At the rev-vdW-DF2 level, the band of the Si-O stretch of O bonded to Hf and Si (mixed with the symmetric Hf-O stretch of O bonded to Hf and Si; the higher in wavenumber of 2 such; one mode per cell) at the reacting site after the step O-H* + O-HfBr3* → (O)2HfBr2* + HBr (earlier: HfBr4 binds at O-H and loses Br as HBr) on amorphous SiO2 surface with 4.1 OH groups per nm² (simulation cell of 1.5 nm²) (remark: not checked against measurements; one small patch, and a learned potential made the glass; the product may have lower forms) shows an infrared intensity per cell for polarization perpendicular to the surface of 250 km/mol.